PBE0-D3(BJ)//ωB97X-D3(BJ) run on gas-phase electron-impact dissociative ionization e + CH2I → CHI⁺ + H + 2e (remark: not checked against measurements) finished: thermodynamic threshold energy at 0 K = 13.02 eV
CCSD(T)//ωB97X-D3(BJ) run on dissociative electron attachment to gas-phase InFI yielding InI⁻ + F (remark: not checked against measurements) finished: thermodynamic threshold energy at 0 K = 2.18 eV
ωB97M-V//ωB97X-D3(BJ) run on gas-phase dissociative electron attachment e⁻ + Ta(NtBu)(NEt2) → Ta(NEt2)⁻ + NtBu (remark: not checked against measurements) finished: thermodynamic threshold energy at 0 K = 5.64 eV
CCSD(T)//ωB97X-D3(BJ) run on gas-phase dissociative ionization e⁻ + toluene → CH2Ph⁺ + H + 2 e⁻ finished: thermodynamic threshold energy at 0 K = 11.05 eV
B2GP-PLYP-D3(BJ)//ωB97X-D3(BJ) run on gas-phase dissociative electron attachment e⁻ + WO(NMe2)2 → W(NMe2)2 + O⁻ (remark: not checked against measurements; a ground state's spin is unsure) finished: thermodynamic threshold energy at 0 K = 6.79 eV
ωB97M-V//ωB97X-D3(BJ) run on gas-phase electron-impact dissociative ionization e + GaCl2Br → GaClBr⁺ + Cl + 2e (remark: not checked against measurements) finished: thermodynamic threshold energy at 0 K = 12.04 eV
r²SCAN-D4//ωB97X-D3(BJ) run on gas-phase dissociative ionization e⁻ + Mo(cod)(CO)2 → Mo(CO)2 + cod⁺ + 2 e⁻, cod: 1,5-cyclooctadiene (remark: not checked against measurements; a ground state's spin is unsure) finished: thermodynamic threshold energy at 0 K = 11.21 eV
CCSD(T)//ωB97X-D3(BJ) run on gas-phase dissociative ionization e⁻ + ZnCl(OMe) → ZnCl + OCH3⁺ (rearranged) + 2 e⁻ (remark: not checked against measurements) finished: thermodynamic threshold energy at 0 K = 10.82 eV
PBE0-D3(BJ)//ωB97X-D3(BJ) run on TiO + Cl⁺ + 2e⁻ channel in the electron ionization of gas-phase TiOCl (remark: not checked against measurements) finished: thermodynamic threshold energy at 0 K = 17.49 eV
B2GP-PLYP-D3(BJ)//ωB97X-D3(BJ) run on dissociative electron ionisation of isolated Ni(CO) (products: Ni, CO⁺, 2 e⁻) (remark: not checked against measurements; the double hybrid and the other functionals disagree) finished: thermodynamic threshold energy at 0 K = 16.83 eV
B2GP-PLYP-D3(BJ)//ωB97X-D3(BJ) run on electron-induced heterolysis Mg(OH)2 → Mg(OH)⁺ + OH⁻ in the gas phase (remark: not checked against measurements) finished: thermodynamic threshold energy at 0 K = 10.35 eV
ωB97M-V//ωB97X-D3(BJ) run on the gas-phase dissociative electron attachment e⁻ + IrO2I → IrOI⁻ + O (remark: not checked against measurements; unsure, as CCSD(T) disagrees; a ground state's spin is unsure) finished: thermodynamic threshold energy at 0 K = 2.16 eV
B2GP-PLYP-D3(BJ)//ωB97X-D3(BJ) run on gas-phase electron-impact dissociative ionization e + GeBr2I2 → GeBr2I⁺ + I + 2e (remark: not checked against measurements) finished: thermodynamic threshold energy at 0 K = 10.27 eV
B2GP-PLYP-D3(BJ)//ωB97X-D3(BJ) run on Co(CO)3 + H⁺ + 2e⁻ channel in the electron ionization of gas-phase CoH(CO)3 (remark: not checked against measurements; the double hybrid and the other functionals disagree; spin-contaminated) finished: thermodynamic threshold energy at 0 K = 17.05 eV
ωB97M-V//ωB97X-D3(BJ) run on gas-phase dissociative electron attachment e⁻ + AlMe(NH2)2 → AlMe(NH2)⁻ + NH2 (remark: not checked against measurements) finished: thermodynamic threshold energy at 0 K = 3.72 eV
PBE0-D3(BJ)//ωB97X-D3(BJ) run on AsBr + O⁺ + 2e⁻ channel in the electron ionization of gas-phase AsOBr (remark: not checked against measurements) finished: thermodynamic threshold energy at 0 K = 18.75 eV
r²SCAN-D4//ωB97X-D3(BJ) run on the gas-phase dissociative ionization e⁻ + Ca(allyl)2 → Ca(allyl) + allyl⁺ + 2 e⁻ (remark: not checked against measurements) finished: thermodynamic threshold energy at 0 K = 10.74 eV
B2GP-PLYP-D3(BJ)//ωB97X-D3(BJ) run on gas-phase O⁺ formation via e⁻ + HfO → Hf + O⁺ + 2e⁻ (remark: not checked against measurements; includes a large, rough spin-orbit shift; an atom's spin-orbit lowering may be too small) finished: thermodynamic threshold energy at 0 K = 22.13 eV
B2GP-PLYP-D3(BJ)//ωB97X-D3(BJ) run on gas-phase dissociative ionization e⁻ + TaEtCl3 → TaEtCl2⁺ (rearranged) + Cl + 2 e⁻ (remark: not checked against measurements) finished: thermodynamic threshold energy at 0 K = 11.31 eV
PBE0-D3(BJ)//ωB97X-D3(BJ) run on dissociative electron attachment to gas-phase GaHI yielding GaH⁻ + I (remark: not checked against measurements) finished: thermodynamic threshold energy at 0 K = 1.66 eV
CCSD(T)//ωB97X-D3(BJ) run on gas-phase electron-impact dissociative ionization e + SiOCl(OH) → SiCl(OH)⁺ + O + 2e (remark: not checked against measurements) finished: thermodynamic threshold energy at 0 K = 14.98 eV
ωB97M-V//ωB97X-D3(BJ) run on the gas-phase dissociative ionization e⁻ + Et2O → OEt + C2H5⁺ + 2 e⁻, parent molecule: diethyl ether (remark: a structure keeps a stray imaginary mode) finished: thermodynamic threshold energy at 0 K = 11.52 eV
B2GP-PLYP-D3(BJ)//ωB97X-D3(BJ) run on gas-phase dissociative electron attachment e⁻ + GeMeI → GeI + CH3⁻ (remark: not checked against measurements) finished: thermodynamic threshold energy at 0 K = 2.63 eV
PBE0-D3(BJ)//ωB97X-D3(BJ) run on WS + S⁺ + 2e⁻ channel in the electron ionization of gas-phase WS2 (remark: not checked against measurements; a ground state's spin is unsure) finished: thermodynamic threshold energy at 0 K = 15.78 eV